| compound | space group | system | method | remark | result |
|---|---|---|---|---|---|
| In3BP4 | Imm2 | +1.2% biaxial strain in the (001) plane | PBEsol | - | D(E) averaged from about 0.2 eV below to about 0.2 eV above E_F 0.081 states/eV per atom; energy difference ΔE with respect to the unstrained lattice 1.141 meV per atom; half-trace of the in-plane stress tensor (compression negative) 0.851 GPa |
| Ga₂Li₂YCa | P3̄m1, #164 | - | HSE06 | - | D(E) averaged from about 0.2 eV below to about 0.2 eV above E_F 0.493 states/eV per atom |
| InSc₂Te | P6₃/mmc, #194 | on the lattice of Sc2InSe | SG4 | - | D(E) averaged from about 0.2 eV below to about 0.2 eV above E_F 0.586 states/eV per atom |
| Ni4SnSi3 | Cmm2 | on the lattice of Ni4GeSi3 | r2SCAN | - | D(E) averaged from about 0.2 eV below to about 0.2 eV above E_F 0.264 states/eV per atom |
| Ni₇V | P6̄m2, #187 | - | HSE06 | doubtful: the average over energy may be far from the value at the Fermi level itself, and can even change the other way | D(E) averaged from about 0.2 eV below to about 0.2 eV above E_F 0.509 states/eV per atom |
| CsMg2Pb2As3 | Pmmm | - | vdW-DF | - | D(E) averaged from about 0.2 eV below to about 0.2 eV above E_F 0.112 states/eV per atom |
| In₂Au₃Pd₃ | Pmmm, #47 | - | LDA | doubtful: the k-mesh, or the interpolation on it, may be too coarse | D(E) averaged from about 0.2 eV below to about 0.2 eV above E_F 0.380 states/eV per atom |
| Pt₃Y₂Mg₂ | R3̄m, #166 | - | OFR2 | - | D(E) averaged from about 0.2 eV below to about 0.2 eV above E_F 0.495 states/eV per atom |
| NiMn₂PdPt₂Ru₂ | C2/m, #12 | - | PBEsol | - | D(E) averaged from about 0.2 eV below to about 0.2 eV above E_F 1.128 states/eV per atom; spin polarization ratio near the Fermi energy 34.80 %; G_Hill 132.0 GPa; VRH Young's modulus 335.3 GPa; maximum atom-resolved spin moment 3.033 Bohr magnetons; Poisson's ratio (Voigt–Reuss–Hill average) 0.270 |
| Ni2Ag2In5Bi | P3m1 | - | HSE06 | - | D(E) averaged from about 0.2 eV below to about 0.2 eV above E_F 0.369 states/eV per atom |
| ScZr5 | Cm | at 2 GPa | r2SCAN | - | D(E) averaged from about 0.2 eV below to about 0.2 eV above E_F 0.694 states/eV per atom |
| Ga₂InY₂Sb₅ | I4mm, #107 | - | LAK | doubtful | D(E) averaged from about 0.2 eV below to about 0.2 eV above E_F 0.393 states/eV per atom |
| NiBaS₃ | P6₃/mmc, #194 | - | PBEsol | - | D(E) averaged from about 0.2 eV below to about 0.2 eV above E_F 0.353 states/eV per atom |
| PuSi | Pm3̄m, #221 | - | PBEsol | - | D(E) averaged from about 0.2 eV below to about 0.2 eV above E_F 2.664 states/eV per atom; mean Fermi speed 1.612 10⁵ m/s; spin polarization ratio near the Fermi energy 82.44 %; maximum atom-resolved spin moment 4.765 Bohr magnetons; total-energy difference E − E_Pnma 124.0 meV per atom |
| Cd5Cu | Cmmm | at 2 GPa | MS-B86bl | - | D(E) averaged from about 0.2 eV below to about 0.2 eV above E_F 0.341 states/eV per atom |
| W₇Ta | Cmmm, #65 | - | AM05 | - | D(E) averaged from about 0.2 eV below to about 0.2 eV above E_F 0.395 states/eV per atom |